Calculated properties

compound & symmetry & functional & result \\
\hline
CaMgMnCl$_{6}$ & P4$_{2}$nm, no. 102 & HSE06 & calculated minimum direct band gap 5.69 eV \\
Hf$_{6}$IrSn & R$\bar{3}$, no. 148 & r2SCAN & atomic volume 20.9 Å^3/atom \\
Ti$_{2}$TaSi$_{6}$ & C222, no. 21 & r2SCAN & elastic modulus c$_{44}$ 120 GPa; elastic modulus c$_{55}$ 119 GPa; elastic modulus c$_{66}$ 156 GPa \\
ordered AgTe$_{0.5}$Se$_{0.5}$S & Cc & HSE06 & calculated minimum direct band gap 1.87 eV; calculated band gap with SOC 1.83 eV; calculated lowest direct bandgap including spin-orbit interaction 1.83 eV \\